DFT results

1. Cu_3 on clean α-MoO3(010), lowest-energy isomer identified, without surface reaction: GGA-PBEsol (remark: the same calculation in r2SCAN+rVV10 missed its lab check; may include a change of the surface itself) cluster binding energy per atom vs. separated adatoms on the surface (positive = bound) -0.04 eV, energy required to detach a single atom from the cluster onto the bare surface as an isolated adatom -0.40 eV, formation energy per atom relative to the bulk metal 1.12 eV, binding energy per atom relative to free atoms (positive = bound) 2.96 eV
2. TS3 for Si–Ge bond cleavage in SiH(GeH3)(SiH3)-GeH3 (SiGe cluster model) by aqueous HF2⁻, 3 further explicit waters, etchant at 1 mol/L, associative path; at this point: 2 H transfers: ωB97M-V/SMD//B3LYP-D4 Wiberg index of the scissile Si–Ge bond to the leaving group 0.03, IAO atomic charge at the Si centre 0.74 e, IAO partial charge of the leaving germanium atom -0.14 e
3. isolated neutral Ru–Au atom pair, lowest-lying electronic state obtained: scalar-relativistic r²SCAN HOMO energy at 1.5 Å -4.25 eV, HOMO energy at 1.6 Å -4.20 eV, HOMO energy at 1.8 Å -3.64 eV, HOMO energy at 2 Å -3.84 eV, HOMO energy at 2.2 Å -4.09 eV, HOMO energy at 2.4 Å -4.34 eV
4. Nb_Al in IrAl(110) (Al/Ir-terminated, site depth 4.4 Å): rev-vdW-DF2 (remark: this method missed its lab check on pure metals) E_sub (Nb replacing Al, solid Nb and Al as references) 1.60 eV
5. wurtzite AlN with Ca on 16.7% of the cation sites and Ti on 16.7% of the cation sites, (0001) film at +2% biaxial strain, one quasi-random Al32Ca8Ti8N48 cell, single domain: DFT-LDA (remark: not checked against measurements) stress-form piezoelectric constant (e33) 2.27 C m⁻², stress-form piezoelectric constant (e31) -0.51 C m⁻², stress-form piezoelectric constant (e15) -0.20 C m⁻², effective piezoelectric stress coefficient e31,f of a clamped film -1.91 C m⁻²
6. unsupported (-101) nanosheet comprising 8 cationic layers of m-Hf0.5Zr0.5O2 (P21/c), hafnium and zirconium occupying alternate planes, 3 HF added to each face of the 35 Å² cell: r²SCAN+rVV10 (remark: not checked against measurements; sensitive to the arrangement of H; the k-mesh can miss a band edge) χ (bulk CBM, two-surface average) 3.79 eV
7. dissociative ionization of gaseous TaO2Cl into TaOCl + O⁺ + 2 e⁻ by electron impact: ωB97M-V//ωB97X-D3(BJ) (remark: not checked against measurements; a ground state's spin is unsure; spin-contaminated; lacks the spin-orbit correction) 0 K thermochemical threshold energy 20.65 eV
8. gas-phase reaction CH2I2 → CH2I + I: a collision-limit estimate on ωB97M(2)//PBE0-D3(BJ) (remark: not checked against measurements) log10 of an upper bound on the high-pressure rate constant in s⁻¹ at 200 °C -6.8, log10 of an upper bound on the high-pressure rate constant in s⁻¹ at 300 °C -2.6, log10 of an upper bound on the high-pressure rate constant in s⁻¹ at 400 °C 0.3